DFT results

At the r2SCAN ΔSCF on r2SCAN+rVV10 geometries level, a surface Hf atom (bonded to 7 O; 2.6 Å below the adsorbate-free surface's top heavy atom) beside intact adsorbed HfCp(NMe2)3 on amorphous HfO2 with 6.7 OH groups/nm² (coverage 0.84 per nm²) (remark: its lab check passed, but had no case like this; one small patch, and a learned potential made the glass; at best metastable, as a reacted form is lower; a bond of the surface opens; less sure for a transition metal in a compound) shows a core-level Hf 4f7/2 binding-energy shift (relative to the substrate's own line) of 0.55 eV, an initial-state part of the Hf 4f7/2 shift (relative to the substrate's own line) of 0.43 eV and a final-state (screening) part of the Hf 4f7/2 shift (relative to the substrate's own line) of 0.12 eV.
According to r2SCAN+rVV10 with HSE06 band edges, substitutional Si on the P site in zincblende InP (remark: this method missed its lab check) has a transition level above valence band (0/-1) of 0.19 eV and a transition level below conduction band (0/-1) of 1.22 eV. Experiment gives InP (F-43m) a defect level above the valence band of 0.03 eV (for Si, acceptor).
At the r2SCAN+rVV10 level, a freestanding Hf0.5Zr0.5O2 membrane with (101) faces and 8 cation layers, derived from the polar oIII polymorph (Pca2_1) (polar axis c, Hf and Zr in alternate planes, with 5 H2O taken up on each face per 37 Å² cell) (remark: not checked against measurements) shows a mean bond length of OH bound to 3 cations (at the polarization's positive face) of 2.27 Å, a mean Bader charge of OH bound to 3 cations (at the polarization's positive face) of -0.69 e, a mean Bader charge of H2O bound to no cations (at the polarization's positive face) of -0.01 e, a mean bond length of H2O bound to 1 cation (at the polarization's positive face) of 2.26 Å and a mean Bader charge of H2O bound to 1 cation (at the polarization's positive face) of -0.01 e.
According to DLPNO-CCSD(T)/CBS//B3LYP-D4 plus ωB97M-V/SMD solvation, the wet-etch step in which aqueous F⁻ breaks the Si-C bond of the SiC or SiCO model cluster Si(OH)2F-CH2SiH3 (3 further explicit waters, etchant at 1 mol/L, associative path) (remark: this method missed its lab check) has a Gibbs energy barrier at 25 °C (largest rise from the reactants or any minimum reached first) of 144.7 kJ/mol and a log10 of the Eyring rate per bond in s⁻¹ (25 °C, 1 mol/L of etchant) of -12.6.